compound  system  theory  remark  core-level Ga 2p binding-energy shift (relative to its element's mean in the defect-free film) [eV]
amorphous InGaZnO4 (a-InGaZnO4)  Ga atom (neighbours O at 1.89, 1.90, 1.98 and 2.08 Å; H at 1.69 Å; nearest metal Ga at 3.09 Å; 1.69 Å from the defect) at an O vacancy holding two H (charge +2; as one H on metal and a hydroxyl; the missing O was bonded to 1 In and 2 Ga; nearest metals Ga at 1.9 Å, Ga at 2.1 Å, In at 2.3 Å, Zn at 2.9 Å and Zn at 3.1 Å)  LAK ΔSCF on r2SCAN geometries  not checked against measurements; a learned potential made the glass; includes a lasting rearrangement of the glass; without the cell's charged background, about 0.2 eV higher per unit of positive charge  0.40